Computed values

Formula; Case; Method; Remark; Result
gaseous TiCl4(AsH3); name: (arsine)tetrachlorotitanium; ωB97M-V//ωB97X-D3(BJ); not checked against measurements; "vertical ionization energy 10.08 eV; adiabatic ionization energy 9.28 eV; vertical electron affinity 2.57 eV"
gaseous Ga(NEtMe)3; name: tris(ethylmethylamido)gallium; r²SCAN-D4//ωB97X-D3(BJ); this method's mean absolute error is over its lab check's limit; vertical ionization energy 6.79 eV
gaseous tBuCOOH; name: pivalic acid; CCSD(T)//ωB97X-D3(BJ); -; "vertical ionization energy 10.42 eV; adiabatic ionization energy 10.01 eV"
gaseous AsHBr2; name: dibromoarsine; PBE0-D3(BJ)//ωB97X-D3(BJ); -; vertical ionization energy 9.75 eV
gaseous PdOBr; name: bromooxopalladium; ωB97M-V//ωB97X-D3(BJ); "not checked against measurements; spin-contaminated"; vertical ionization energy 9.95 eV
gaseous SnMe2I; name: iododimethyltin; CCSD(T)//ωB97X-D3(BJ); not checked against measurements; "vertical ionization energy 7.58 eV; adiabatic ionization energy 6.81 eV; adiabatic electron affinity 2.50 eV"
gaseous C3H8; name: propane; r²SCAN-D4//ωB97X-D3(BJ); this method's mean absolute error is over its lab check's limit; vertical ionization energy 11.28 eV
gaseous ClCN; name: cyanogen chloride; B2GP-PLYP-D3(BJ)//ωB97X-D3(BJ); -; "vertical ionization energy 12.50 eV; adiabatic ionization energy 12.26 eV; adiabatic electron affinity 0.92 eV"
gaseous Co(SiCl3); name: (trichlorosilyl)cobalt; B2GP-PLYP-D3(BJ)//ωB97X-D3(BJ); not checked against measurements; "vertical ionization energy 8.77 eV; vertical electron affinity 1.36 eV"
gaseous GaH3(C2H4); name: (ethylene)trihydridogallium; r²SCAN-D4//ωB97X-D3(BJ); not checked against measurements; "vertical ionization energy 10.13 eV; adiabatic ionization energy (the cation is rearranged) 7.78 eV; adiabatic electron affinity 0.73 eV; anion vertical detachment energy 1.97 eV"
gaseous GeCl2Br2; name: dibromodichlorogermane; PBE0-D3(BJ)//ωB97X-D3(BJ); -; vertical ionization energy 10.71 eV
gaseous In(CF3)2; name: bis(trifluoromethyl)indium; ωB97M-V//ωB97X-D3(BJ); not checked against measurements; "vertical ionization energy 8.75 eV; adiabatic ionization energy 7.64 eV; vertical electron affinity 2.31 eV; adiabatic electron affinity 2.96 eV; anion vertical detachment energy 3.45 eV"